| formula | symmetry | case | theory | remark | surface energy [J/m²] |
|---|---|---|---|---|---|
| Ir2NiCu2Al5 | Amm2 | (010) surface, 6.3 Å film | HISS | doubtful: it includes the strain energy of another functional's geometry | 1.59 |